| Crystal | System | Method | Remark | Result |
|---|---|---|---|---|
| gaseous GeOCl | name: chlorooxogermanium | ωB97M-V//ωB97X-D3(BJ) | - | O 2p weight in the excess-electron MO of the relaxed anion 52 %; Cl 3p weight in the excess-electron MO of the relaxed anion 20 %; Ge 4s weight in the excess-electron MO of the relaxed anion 16 %; Ge 4p weight in the excess-electron MO of the relaxed anion 9 %; RMS radius of the excess-electron orbital in the relaxed anion 1.9 angstrom |
| gaseous CF3OO | name: trifluoromethylperoxyl radical | ωB97M-V//ωB97X-D3(BJ) | - | O 2p weight in the excess-electron MO of the relaxed anion 97 %; RMS radius of the excess-electron orbital in the relaxed anion 1.1 angstrom |
| gaseous HOCO | name: hydroxyformyl radical | ωB97M-V//ωB97X-D3(BJ) | - | O 2p weight in the excess-electron MO of the relaxed anion 37 %; C 2p weight in the excess-electron MO of the relaxed anion 25 %; C 2s weight in the excess-electron MO of the relaxed anion 22 %; H 1s weight in the excess-electron MO of the relaxed anion 7 %; fraction of the relaxed anion's excess-electron orbital outside the occupied free-atom shells 7 %; RMS radius of the excess-electron orbital in the relaxed anion 1.6 angstrom |
| gaseous IrOF3 | name: trifluorooxoiridium | ωB97M-V//ωB97X-D3(BJ) | a ground state's spin is unsure | O 2p weight in the excess-electron MO of the relaxed anion 66 %; Ir 5d weight in the excess-electron MO of the relaxed anion 27 %; F 2p weight in the excess-electron MO of the relaxed anion 6 %; RMS radius of the excess-electron orbital in the relaxed anion 1.4 angstrom |
| gaseous RuO4 | name: ruthenium tetroxide | ωB97M-V//ωB97X-D3(BJ) | - | O 2p weight in the excess-electron MO of the relaxed anion 60 %; Ru 4d weight in the excess-electron MO of the relaxed anion 38 %; RMS radius of the excess-electron orbital in the relaxed anion 1.6 angstrom |
| gaseous GaO | name: gallium monoxide | ωB97M-V//ωB97X-D3(BJ) | - | O 2p weight in the excess-electron MO of the relaxed anion 54 %; Ga 4s weight in the excess-electron MO of the relaxed anion 25 %; Ga 4p weight in the excess-electron MO of the relaxed anion 13 %; fraction of the relaxed anion's excess-electron orbital outside the occupied free-atom shells 8 %; RMS radius of the excess-electron orbital in the relaxed anion 1.9 angstrom |